Simulation summary

formula  symmetry  case  theory  DOS near EF (about ±0.4 eV) [states/eV per atom]
Zr-Pd-Ni-Al compound Zr2PdNi3Al2  P3m1  -  HSE06  0.472
niobium iron phosphide Nb4FeP  P4/mcc  point defect Nb_Fe⁰, 24-atom cell  v2-sregTM  0.997